Calculated properties

Formula	Symmetry	Theory	Theoretical bandgap [eV]
trigonal GaAl7N8	P3m1, no. 156	HSE06@PBE	4.89